Calculated properties

At the r²SCAN+rVV10 level, tetragonal MnFeSbO6 (#102) shows a crystallographic density Dx of 5.87 g cm⁻³, a formation energy ΔEcp relative to the most competing phases of 12 meV per atom and an E_coh per atom of 4.93 eV per atom.
According to DFT-r2SCAN, tetragonal Mg2NiRh4PtB2 (#127) has a crystallographic density Dx of 9.64 g cm⁻³, a formation energy ΔEcp relative to the most competing phases of 41 meV per atom, an E_coh per atom of 5.28 eV per atom and a total density of states (TDOS) at EF of 0.34 per eV per atom.
As measured, CdIn2O4 (spinel, Fd-3m) has a density of 6.92 g/cm³ (powder). According to DFT-r2SCAN, CdIn2O4 (P4122) has a crystallographic density Dx of 6.99 g cm⁻³ and an E_coh per atom of 4.09 eV per atom.
At the DFT-PBE level, EuV2As2 (I4/mmm) shows a crystallographic density Dx of 7.09 g cm⁻³, a formation energy ΔEcp relative to the most competing phases of 50 meV per atom, an E_coh per atom of 4.46 eV per atom and a total density of states (TDOS) at EF of 0.87 per eV per atom.
According to DFT-r2SCAN, orthorhombic Sr3Bi2Te3 (#25) has a crystallographic density Dx of 5.90 g cm⁻³, a formation energy ΔEcp relative to the most competing phases of 104 meV per atom, an E_coh per atom of 3.52 eV per atom and a total density of states (TDOS) at EF of 0.00 per eV per atom.
At the DFT-r2SCAN level, orthorhombic Sc2Ni3GaSi4 (#72) shows a crystallographic density Dx of 5.26 g cm⁻³, an E_coh per atom of 5.06 eV per atom and a total density of states (TDOS) at EF of 0.213 per eV per atom.
According to r²SCAN+rVV10, orthorhombic SnTaS3 (#62) has a crystallographic density Dx of 6.09 g cm⁻³, an E_coh per atom of 5.08 eV per atom and a total density of states (TDOS) at EF of 0.375 per eV per atom.
At the r²SCAN+rVV10 level, Li3VO4·8H2O (P1) shows a crystallographic density Dx of 1.70 g cm⁻³, a formation energy ΔEcp relative to the most competing phases of -2 meV per atom and an E_coh per atom of 3.99 eV per atom.
According to r²SCAN+U, LiNi3FeO5 (Cm) has a crystallographic density Dx of 5.87 g cm⁻³.
At the DFT-r2SCAN level, hexagonal LaYPd6 (#194) shows a crystallographic density Dx of 10.01 g cm⁻³, a formation energy ΔEcp relative to the most competing phases of 33 meV per atom, an E_coh per atom of 4.90 eV per atom and a total density of states (TDOS) at EF of 0.37 per eV per atom.
At the DFT-r2SCAN level, tetragonal ZrTiSi (#129) shows a crystallographic density Dx of 5.22 g cm⁻³, an E_coh per atom of 5.84 eV per atom and a total density of states (TDOS) at EF of 0.55 per eV per atom.
As measured, Lu2Hf2O7 (disordered fluorite, Fm-3m) has a density of 9.4 g/cm³ (approximate value). At the DFT-r2SCAN level, triclinic Lu2Hf2O7 (#1) shows a crystallographic density Dx of 9.97 g cm⁻³, a formation energy ΔEcp relative to the most competing phases of 34 meV per atom and an E_coh per atom of 7.57 eV per atom.